Calculated properties

According to DFT-r2SCAN, NiIr$_{2}$Cu [P4mm, No. 99] has a nearest-neighbour Ni–Cu distance of 2.48 Å, a nearest-neighbour Ni–Ir distance of 2.57 Å and a nearest-neighbour Ir–Cu distance of 2.64 Å.